LiVSiO4 (No. 63) | Boltzmann equation in r2SCAN+U (remark: without scattering by spins) | ratio of maximum to minimum directional lattice thermal conductivity at 300 K from the Boltzmann transport equation with r2SCAN+U 1.06 | r2SCAN+U BTE phonon thermal conductivity κph in the direction of poorest heat conduction at 300 K 17.90 W/(m·K) | r2SCAN+U BTE lattice thermal conductivity κ_lat at 300 K, averaged over x, y and z 18.36 W/(m·K)
ZnNi2O4 (I41/a) | Boltzmann equation in r2SCAN+U (remark: without scattering by spins) | ratio of maximum to minimum directional lattice thermal conductivity at 300 K from the Boltzmann transport equation with r2SCAN+U 1.06 | r2SCAN+U BTE phonon thermal conductivity κph in the direction of poorest heat conduction at 300 K 21.54 W/(m·K) | r2SCAN+U direction-averaged lattice thermal conductivity κL at 300 K 21.97 W/(m·K)
MoO(PO4) (No. 9) | Boltzmann equation in r2SCAN+U (remark: without scattering by spins) | ratio of maximum to minimum directional lattice thermal conductivity at 300 K from the Boltzmann transport equation with r2SCAN+U 2.21 | r2SCAN+U BTE phonon thermal conductivity κph in the direction of poorest heat conduction at 300 K 3.30 W/(m·K) | r2SCAN+U BTE lattice thermal conductivity κ_lat at 300 K, averaged over x, y and z 5.11 W/(m·K)
barium manganese oxide (Ba3Mn2O8) (No. 166) | Boltzmann equation in r2SCAN+U (remark: without scattering by spins) | ratio of maximum to minimum directional lattice thermal conductivity at 300 K from the Boltzmann transport equation with r2SCAN+U 1.19 | r2SCAN+U BTE phonon thermal conductivity κph in the direction of poorest heat conduction at 300 K 0.93 W/(m·K) | r2SCAN+U direction-averaged lattice thermal conductivity κL at 300 K 0.98 W/(m·K)
FeTi2O2(PO4)2 (No. 14) | Boltzmann equation in r2SCAN+U (remark: without scattering by spins) | ratio of maximum to minimum directional lattice thermal conductivity at 300 K from the Boltzmann transport equation with r2SCAN+U 1.53 | r2SCAN+U BTE phonon thermal conductivity κph in the direction of poorest heat conduction at 300 K 2.87 W/(m·K) | r2SCAN+U BTE lattice thermal conductivity κ_lat at 300 K, averaged over x, y and z 3.68 W/(m·K) | r2SCAN+U direction-averaged lattice thermal conductivity κL for 50 nm grains at 300 K 2.7 W/(m·K)
TiV3O8 (P1) | Boltzmann equation in r2SCAN+U (remark: without scattering by spins) | ratio of maximum to minimum directional lattice thermal conductivity at 300 K from the Boltzmann transport equation with r2SCAN+U 1.31 | r2SCAN+U BTE phonon thermal conductivity κph in the direction of poorest heat conduction at 300 K 6.25 W/(m·K) | r2SCAN+U direction-averaged lattice thermal conductivity κL at 300 K 7.06 W/(m·K)
ZnFe(CO3)2 (No. 148) | Boltzmann equation in r2SCAN+U (remark: without scattering by spins) | ratio of maximum to minimum directional lattice thermal conductivity at 300 K from the Boltzmann transport equation with r2SCAN+U 1.15 | r2SCAN+U BTE phonon thermal conductivity κph in the direction of poorest heat conduction at 300 K 5.14 W/(m·K) | r2SCAN+U direction-averaged lattice thermal conductivity κL at 300 K 5.46 W/(m·K)
Cd6MnO8 (Fm-3m) | Boltzmann equation in r2SCAN+U (remark: without scattering by spins) | ratio of maximum to minimum directional lattice thermal conductivity at 300 K from the Boltzmann transport equation with r2SCAN+U 1.00 | r2SCAN+U BTE phonon thermal conductivity κph in the direction of poorest heat conduction at 300 K 5.03 W/(m·K) | r2SCAN+U direction-averaged lattice thermal conductivity κL at 300 K 5.03 W/(m·K)
copper oxide (Cu2O3) (No. 167) | Boltzmann equation in r2SCAN+U (remark: without scattering by spins) | ratio of maximum to minimum directional lattice thermal conductivity at 300 K from the Boltzmann transport equation with r2SCAN+U 1.15 | r2SCAN+U BTE phonon thermal conductivity κph in the direction of poorest heat conduction at 300 K 30.66 W/(m·K) | r2SCAN+U BTE lattice thermal conductivity κ_lat at 300 K, averaged over x, y and z 32.20 W/(m·K)
CaLaCoNbO6 (No. 7) | Boltzmann equation in r2SCAN+U (remark: without scattering by spins) | ratio of maximum to minimum directional lattice thermal conductivity at 300 K from the Boltzmann transport equation with r2SCAN+U 1.21 | r2SCAN+U BTE phonon thermal conductivity κph in the direction of poorest heat conduction at 300 K 2.60 W/(m·K) | r2SCAN+U direction-averaged lattice thermal conductivity κL at 300 K 2.93 W/(m·K)
Al3CrO6 (R3) | Boltzmann equation in r2SCAN+U (remark: without scattering by spins) | ratio of maximum to minimum directional lattice thermal conductivity at 300 K from the Boltzmann transport equation with r2SCAN+U 1.05 | lowest directional κL at 300 K (r²SCAN+U) 28.6 W/(m·K) | r2SCAN+U BTE lattice thermal conductivity κ_lat at 300 K, averaged over x, y and z 28.99 W/(m·K)
Sr6MnSc(BO3)6 (No. 2) | Boltzmann equation in r2SCAN+U (remark: without scattering by spins) | ratio of maximum to minimum directional lattice thermal conductivity at 300 K from the Boltzmann transport equation with r2SCAN+U 1.24 | r2SCAN+U BTE phonon thermal conductivity κph in the direction of poorest heat conduction at 300 K 2.11 W/(m·K) | r2SCAN+U direction-averaged lattice thermal conductivity κL at 300 K 2.30 W/(m·K)
lithium nickel vanadium oxide (LiNiVO4) (No. 74) | Boltzmann equation in r2SCAN+U (remark: without scattering by spins) | ratio of maximum to minimum directional lattice thermal conductivity at 300 K from the Boltzmann transport equation with r2SCAN+U 1.45 | r2SCAN+U BTE phonon thermal conductivity κph in the direction of poorest heat conduction at 300 K 7.22 W/(m·K) | r2SCAN+U direction-averaged lattice thermal conductivity κL at 300 K 8.87 W/(m·K)
Ca4MnFe3O10 (P21/c) | Boltzmann equation in r2SCAN+U (remark: without scattering by spins) | ratio of maximum to minimum directional lattice thermal conductivity at 300 K from the Boltzmann transport equation with r2SCAN+U 1.16 | lowest directional κL at 300 K (r²SCAN+U) 3.61 W/(m·K) | r2SCAN+U BTE lattice thermal conductivity κ_lat at 300 K, averaged over x, y and z 3.94 W/(m·K)
molybdenum oxide (Mo2O3) (No. 167) | Boltzmann equation in r2SCAN+U (remark: without scattering by spins) | ratio of maximum to minimum directional lattice thermal conductivity at 300 K from the Boltzmann transport equation with r2SCAN+U 1.66 | r2SCAN+U BTE phonon thermal conductivity κph in the direction of poorest heat conduction at 300 K 23.68 W/(m·K) | r2SCAN+U BTE lattice thermal conductivity κ_lat at 300 K, averaged over x, y and z 28.88 W/(m·K)
calcite-type VBO3 | Boltzmann equation in r2SCAN+U (remark: without scattering by spins) | ratio of maximum to minimum directional lattice thermal conductivity at 300 K from the Boltzmann transport equation with r2SCAN+U 1.04 | r2SCAN+U BTE phonon thermal conductivity κph in the direction of poorest heat conduction at 300 K 31.18 W/(m·K) | r2SCAN+U direction-averaged lattice thermal conductivity κL at 300 K 32.1 W/(m·K)
strontium manganese molybdenum oxide (Sr2MnMoO6) (No. 14) | Boltzmann equation in r2SCAN+U (remark: without scattering by spins) | ratio of maximum to minimum directional lattice thermal conductivity at 300 K from the Boltzmann transport equation with r2SCAN+U 1.13 | r2SCAN+U BTE phonon thermal conductivity κph in the direction of poorest heat conduction at 300 K 2.35 W/(m·K) | r2SCAN+U direction-averaged lattice thermal conductivity κL at 300 K 2.50 W/(m·K)
MgMo2O4 (Fd-3m) | Boltzmann equation in r2SCAN+U (remark: without scattering by spins) | ratio of maximum to minimum directional lattice thermal conductivity at 300 K from the Boltzmann transport equation with r2SCAN+U 1.00 | r2SCAN+U BTE phonon thermal conductivity κph in the direction of poorest heat conduction at 300 K 30.16 W/(m·K) | r2SCAN+U BTE lattice thermal conductivity κ_lat at 300 K, averaged over x, y and z 30.16 W/(m·K) | r2SCAN+U direction-averaged lattice thermal conductivity κL for 50 nm grains at 300 K 9.4 W/(m·K)
GdCrTeO6 (P-31c) | Boltzmann equation in r2SCAN+U (remark: without scattering by spins) | ratio of maximum to minimum directional lattice thermal conductivity at 300 K from the Boltzmann transport equation with r2SCAN+U 1.23 | r2SCAN+U BTE phonon thermal conductivity κph in the direction of poorest heat conduction at 300 K 8.90 W/(m·K) | r2SCAN+U direction-averaged lattice thermal conductivity κL at 300 K 10.24 W/(m·K)
rubidium gadolinium molybdenum oxide (Rb5GdMo4O16) (No. 10) | Boltzmann equation in r2SCAN+U (remark: without scattering by spins) | ratio of maximum to minimum directional lattice thermal conductivity at 300 K from the Boltzmann transport equation with r2SCAN+U 1.12 | r2SCAN+U BTE phonon thermal conductivity κph in the direction of poorest heat conduction at 300 K 0.65 W/(m·K) | r2SCAN+U BTE lattice thermal conductivity κ_lat at 300 K, averaged over x, y and z 0.69 W/(m·K) | r2SCAN+U direction-averaged lattice thermal conductivity κL for 50 nm grains at 300 K 0.60 W/(m·K)
calcium copper oxide (Ca2CuO3) (No. 71) | Boltzmann equation in r2SCAN+U (remark: without scattering by spins) | ratio of maximum to minimum directional lattice thermal conductivity at 300 K from the Boltzmann transport equation with r2SCAN+U 1.30 | r2SCAN+U BTE phonon thermal conductivity κph in the direction of poorest heat conduction at 300 K 8.74 W/(m·K) | r2SCAN+U direction-averaged lattice thermal conductivity κL at 300 K 9.71 W/(m·K)
thulium chromium oxide (TmCrO3) (No. 62) | Boltzmann equation in r2SCAN+U (remark: without scattering by spins) | ratio of maximum to minimum directional lattice thermal conductivity at 300 K from the Boltzmann transport equation with r2SCAN+U 1.19 | r2SCAN+U BTE phonon thermal conductivity κph in the direction of poorest heat conduction at 300 K 7.82 W/(m·K) | r2SCAN+U direction-averaged lattice thermal conductivity κL at 300 K 8.50 W/(m·K)
Ba2Cu(AsO4)2 (C2/m) | Boltzmann equation in r2SCAN+U (remark: without scattering by spins) | ratio of maximum to minimum directional lattice thermal conductivity at 300 K from the Boltzmann transport equation with r2SCAN+U 1.28 | r2SCAN+U BTE phonon thermal conductivity κph in the direction of poorest heat conduction at 300 K 1.99 W/(m·K) | r2SCAN+U direction-averaged lattice thermal conductivity κL at 300 K 2.27 W/(m·K)
lutetium titanium oxide (LuTiO3) (No. 62) | Boltzmann equation in r2SCAN+U (remark: without scattering by spins) | ratio of maximum to minimum directional lattice thermal conductivity at 300 K from the Boltzmann transport equation with r2SCAN+U 1.23 | r2SCAN+U BTE phonon thermal conductivity κph in the direction of poorest heat conduction at 300 K 4.06 W/(m·K) | r2SCAN+U BTE lattice thermal conductivity κ_lat at 300 K, averaged over x, y and z 4.48 W/(m·K) | r2SCAN+U direction-averaged lattice thermal conductivity κL for 50 nm grains at 300 K 2.8 W/(m·K)